With DFT-LDA, we obtain for GaYN2 (space group P3m1, trigonal) an effective mass of electrons of 0.16 m0.
With PBE+D3, we obtain for argutite (GeO2) (pressurized to 12 GPa) an effective mass of electrons of 0.25 m0.
Calculations on ordered AlAs0.5Sb0.5 (space group P-4m2, tetragonal) (pressurized to 1 GPa) with DFT (PBEsol) yield an effective mass of electrons of 0.14 m0.
With LAK, we obtain for SnGaSrH (space group P3m1, trigonal) (remark: doubtful) an effective mass of electrons of 0.36 m0.